First-principles data

crystal; system; theory; remark; log10 of the rate constant in cm³ molecule⁻¹ s⁻¹ (100 °C, high-pressure limit); log10 of the rate constant in cm³ molecule⁻¹ s⁻¹ (200 °C, high-pressure limit); log10 of the rate constant in cm³ molecule⁻¹ s⁻¹ (300 °C, high-pressure limit); log10 of the rate constant in cm³ molecule⁻¹ s⁻¹ (400 °C, high-pressure limit)
the gas-phase protolysis PtF6 + HCl → PtClF5 + HF; -; transition-state theory with Eckart tunneling on r²SCAN-D4//ωB97X-D3(BJ); "the same calculation in ωB97M-V missed its lab check on rates; overstated, as the saddle lies below the reactants; strong spin-orbit coupling is left out"; -17.4; -16.0; -15.0; -14.4
gas-phase protolysis Rh(cod)Cp + HBr → Rh(cod)Br + CpH; cod: 1,5-cyclooctadiene; transition-state theory with Eckart tunneling on ωB97M-V//ωB97X-D3(BJ); this method missed its lab check on rates; -22.9; -21.0; -19.8; -18.9
gas-phase ligand exchange Ir(hfac)(CO)2 + SiH3N(CH3)2 → Ir(N(CH3)2)(CO)2 + SiH3OC(CF3)(CHC(CF3)(O)); hfac: hexafluoroacetylacetonate; transition-state theory with Eckart tunneling on PBE0-D3(BJ)//ωB97X-D3(BJ); "not checked against measurements; a far lower saddle may exist"; -25.6; -23.1; -22.1; -21.4
gas-phase ligand exchange Ni(acac)2 + Al(CH3)2Cl → Ni(acac)Cl + Al(acac)(CH3)2; acac: acetylacetonate; transition-state theory with Eckart tunneling on r²SCAN-D4//ωB97X-D3(BJ); "not checked against measurements; in ωB97M-V at 300 °C it's limited by collisions, so only an upper bound; a ground state's spin is unsure; overstated, as the saddle lies below the reactants"; -9.6; -9.6; -10.1; -11.0